Task: estimate the r2SCAN+U result for paraelectric hexagonal YMnO3.
Answer: mean electron mass 0.94 m_e

Q: What does r2SCAN give for BaEuAl4O8 (Imm2)?
A: The mean electron mass is 0.48 m_e.

Q: What does r2SCAN+U give for Sr4CoTiO8 (Cmmm)?
A: The mean electron mass is 4.50 m_e.

Task: estimate the r2SCAN+U result for BiFeO3 (C2/c).
Answer: mean electron mass 3.10 m_e

Task: estimate the r2SCAN result for Fr2LiGa3F12 (R-3m).
Answer: mean electron mass 0.51 m_e

Q: What does r2SCAN+rVV10 give for Cu2PS5 (P1)?
A: The mean electron mass is 1.10 m_e.

Task: estimate the r2SCAN+rVV10 result for C8H7KO2Se (P21/c).
Answer: mean electron mass 22.00 m_e

Q: What does r2SCAN+rVV10 give for C16H17NO4S2 (P-1)?
A: The mean electron mass is 2.30 m_e.

Q: What does r2SCAN give for AgBiP2O7 (P21/c)?
A: The mean electron mass is 0.84 m_e.

Q: What does r2SCAN give for Na2HfTe3O12 (R-3m)?
A: The mean electron mass is 0.44 m_e.

Q: What does r2SCAN+rVV10 give for KNaGa2Cl8 (R-3)?
A: The mean electron mass is 0.58 m_e.

Task: estimate the r2SCAN+U+rVV10 result for Cs3V2Br9 (P63/mmc).
Answer: mean electron mass 2.10 m_e

Q: What does r2SCAN+rVV10 give for Rb2Hg2CrBr4 (I4/mmm)?
A: The mean electron mass is 4.50 m_e.

Q: What does r2SCAN+U give for NiFeCrO4 (P21)?
A: The mean electron mass is 7.40 m_e.

Q: What does r2SCAN give for Li3InH6 (P21/c)?
A: The mean electron mass is 0.64 m_e.

Task: estimate the r2SCAN result for LaTa2O5N (Pc).
Answer: mean electron mass 1.20 m_e

Task: estimate the r2SCAN+rVV10 result for Tl3AtF2 (P21/m).
Answer: mean electron mass 0.50 m_e

Q: What does r2SCAN give for Na3MoO3F3 (R3)?
A: The mean electron mass is 3.50 m_e.

Task: estimate the r2SCAN+U result for SrCoTeO5 (C2/c).
Answer: mean electron mass 0.50 m_e

Q: What does r2SCAN give for Fr2PaF6 (P-3m1)?
A: The mean electron mass is 8.00 m_e.

Task: estimate the r2SCAN+rVV10 result for LiTlCe2S4 (Cmcm).
Answer: mean electron mass 1.30 m_e

Task: estimate the r2SCAN result for Cs2Sb4O11 (C2/m).
Answer: mean electron mass 0.39 m_e

Task: estimate the r2SCAN result for Ca2Ge (Pnma).
Answer: mean electron mass 0.31 m_e

Task: estimate the r2SCAN result for PtF3 (R-3).
Answer: mean electron mass 3.10 m_e

Q: What does r2SCAN+rVV10 give for Ba2TeF2 (I4/mmm)?
A: The mean electron mass is 0.75 m_e.

Q: What does r2SCAN give for RbKRe2O8 (C2/m)?
A: The mean electron mass is 5.80 m_e.

Q: What does r2SCAN give for K3Lu(PO4)2 (P-3)?
A: The mean electron mass is 0.50 m_e.

Q: What does r2SCAN+rVV10 give for K2RuONBr5 (Pnma)?
A: The mean electron mass is 2.00 m_e.

Q: What does r2SCAN give for CaCuF6 (P-1)?
A: The mean electron mass is 15.00 m_e.

Q: What does r2SCAN+U give for tetragonal BiCoO3 (P4mm)?
A: The mean electron mass is 3.80 m_e.

Q: What does r2SCAN give for TlCaBiO4 (Imma)?
A: The mean electron mass is 0.88 m_e.

Q: What does r2SCAN+rVV10 give for Cs2LaCeS4 (P2/m)?
A: The mean electron mass is 0.68 m_e.